First-principles data

Mg$_{4}$CdSe$_{5}$ (P3m1), Bi on the Se site | the study of a defect (r2SCAN+rVV10, against HSE06's band edges) | defect's formation energy in mid-gap, under the growth that favours it: 1.75 eV
Ag$_{2}$HgSiTe$_{4}$ (I$\bar{4}$2m), Be interstitial defect | the study of a defect (r2SCAN, against HSE06's band edges) | defect's formation energy in mid-gap, under the growth that favours it: 1.56 eV | interstitial's formation energy in mid-gap, from its element: 0.62 eV
Sn2Te5 (C2/m), interstitial O | the study of a defect (r2SCAN+rVV10, against HSE06's band edges) | defect's formation energy in mid-gap, under the growth that favours it: 1.41 eV | interstitial's formation energy in mid-gap, from its element: -1.23 eV
Al$_{2}$Si$_{2}$O$_{7}$ (C2/c), Au interstitial defect | the study of a defect (r2SCAN, against HSE06's band edges) | defect's formation energy in mid-gap, under the growth that favours it: 4.33 eV | mid-gap cost of interstitial Au from its element: 4.33 eV
Ag2HgGeSe2S2 (C2), Ge on Se's site | the study of a defect (r2SCAN+rVV10, against HSE06's band edges) | defect's formation energy in mid-gap, under the growth that favours it: 1.23 eV
MgMo$_{2}$O$_{7}$ (P2$_{1}$/c), Li interstitial defect | the study of a defect (r2SCAN, against HSE06's band edges, with one trapped carrier's self-interaction removed) | defect's formation energy in mid-gap, under the growth that favours it: 0.29 eV | interstitial's formation energy in mid-gap, from its element: -3.14 eV
β-As$_{2}$Te$_{3}$, H interstitial defect | the study of a defect (r2SCAN+rVV10, against HSE06's band edges) | defect's formation energy in mid-gap, under the growth that favours it: 1.43 eV
MgGaAlO$_{4}$ (P4$_{1}$22), Ga vacancy | the study of a defect (r2SCAN, against HSE06's band edges, with one trapped carrier's self-interaction removed) | defect's formation energy in mid-gap, under the growth that favours it: 5.36 eV